- AgBiCr2O8 (I-4), vanadium substituting for Cr (site 1 of 2), 1 in every 8 substituted: HSE06 hybrid DFT net μ_spin per cell 1 Bohr magnetons
- MgCdSSe (P3m1), Sb_S center (site 3 of 3), 1 in every 9 substituted: optB88-vdW net μ_spin per cell 1 Bohr magnetons, largest single-site spin moment (m_max) 0.510 Bohr magnetons
- MgLa2MnO6 (R-3), Li substituting for Mg, 1 in 4: DFT (PBEsol) net μ_spin per cell 11 Bohr magnetons, largest single-site spin moment (m_max) 2.352 Bohr magnetons
- SnPtS4 (P-3m1), Sn_i^0 center, 36 atoms/cell: TM (remark: doubtful) net μ_spin per cell 0.188 Bohr magnetons, largest single-site spin moment (m_max) 0.011 Bohr magnetons
- GaAlSb2 (C222), Va_Sb^0 center (site 1 of 2), 24 atoms/cell: DFT-LDA (remark: doubtful) net μ_spin per cell 0.260 Bohr magnetons, largest single-site spin moment (m_max) 0.021 Bohr magnetons
- silica (I-42d), Li_Si center, 6.25% Li doping: DFT-LDA net μ_spin per cell 3 Bohr magnetons, largest single-site spin moment (m_max) 0.590 Bohr magnetons
- Sn3GeO8 (Pmmm), Va_Sn^0 center (site 1 of 3), 24 atoms/cell: SCAN net μ_spin per cell 4 Bohr magnetons, largest single-site spin moment (m_max) 0.579 Bohr magnetons
- sodium hexafluoroferrate (P2_1/c), H_i^0 center, 40 atoms/cell: DFT (PBEsol) net μ_spin per cell 19 Bohr magnetons, largest single-site spin moment (m_max) 3.967 Bohr magnetons
- delafossite copper indium oxide (R-3m), Ge_O center, 1 in every 26 substituted: r2SCAN+D3(BJ)-ATM net μ_spin per cell 2 Bohr magnetons, largest single-site spin moment (m_max) 0.272 Bohr magnetons
- tantalum dioxyfluoride (Imma), Hf_Ta center, 1 in every 8 substituted: HSE06 hybrid DFT (remark: doubtful) net μ_spin per cell 1 Bohr magnetons
- Li2MgSi (F-43m), Pb_Li center (next to 4 Li and 4 Si), 1 in every 32 substituted: vdW-DF-cx (remark: doubtful) net μ_spin per cell 0.000 Bohr magnetons, largest single-site spin moment (m_max) 0.000 Bohr magnetons
- Ruddlesden-Popper Ba2ZrO4 (I4/mmm), P substituting for O (next to 2 Zr), 1 in 20: DFT (PBEsol) net μ_spin per cell 1 Bohr magnetons, largest single-site spin moment (m_max) 0.407 Bohr magnetons
- Sc4Al3N7 (Cm), Va_Sc^0 center (site 1 of 4), 42 atoms/cell: DFT (PBEsol) (remark: doubtful) net μ_spin per cell 0.450 Bohr magnetons, largest single-site spin moment (m_max) 0.048 Bohr magnetons
- magnesium aluminate (Cmcm), Na_Al center, 8.33% Na doping: MS1 net μ_spin per cell 1.999 Bohr magnetons, largest single-site spin moment (m_max) 0.528 Bohr magnetons
- clinoenstatite-type magnesium metagermanate, B_Ge center, 1 in every 8 substituted: optB86b-vdW net μ_spin per cell 1 Bohr magnetons, largest single-site spin moment (m_max) 0.579 Bohr magnetons
- CePtIn (P-62m), In_Pt^0 center (next to 6 Ce and 3 In), 27 atoms/cell: DFT (PBEsol) net μ_spin per cell 1.93 Bohr magnetons, largest single-site spin moment (m_max) 0.268 Bohr magnetons
- chalcopyrite CuBSe2 (I-42d), Pd_Cu center, 25% Pd doping: r2SCAN+D3(BJ) net μ_spin per cell 0.963 Bohr magnetons, largest single-site spin moment (m_max) 0.407 Bohr magnetons
- chalcopyrite silver aluminum sulfide (I-42d), Sn_Ag center, 1 in every 8 substituted: r2SCAN+rVV10 (remark: doubtful: the moment doesn't fit the electron count, so bands are partly filled on this k-mesh) net μ_spin per cell 0.704 Bohr magnetons, largest single-site spin moment (m_max) 0.188 Bohr magnetons
- KAcCl4 (P4/mmm), H_i^0 center, 24 atoms/cell: r2SCAN+D3(BJ) net μ_spin per cell 1 Bohr magnetons, largest single-site spin moment (m_max) 0.879 Bohr magnetons
- MgSnSi2O7 (C2), Al_Si center, 1 in every 6 substituted: vdW-DF2 net μ_spin per cell 1 Bohr magnetons, largest single-site spin moment (m_max) 0.391 Bohr magnetons
- Na2In2GeSe6 (Cc), Na_In^0 center (site 2 of 2), 44 atoms/cell: BEEF-vdW net μ_spin per cell 2.002 Bohr magnetons, largest single-site spin moment (m_max) 0.286 Bohr magnetons
- MgNi2O5 (C222_1), Va_O^0 center (next to 2 Mg and 2 Ni), 32 atoms/cell: DFT (PBEsol) net μ_spin per cell 0.000 Bohr magnetons, largest single-site spin moment (m_max) 0.811 Bohr magnetons
- cesium tellurium iodide (Fm-3m), Va_I^0 center, 36 atoms/cell: r2SCAN+D4 net μ_spin per cell 1 Bohr magnetons, largest single-site spin moment (m_max) 0.384 Bohr magnetons
- pseudowollastonite-type strontium metasilicate, K_Sr center (site 2 of 2), 1 in every 6 substituted: optB88-vdW net μ_spin per cell 0.995 Bohr magnetons, largest single-site spin moment (m_max) 0.089 Bohr magnetons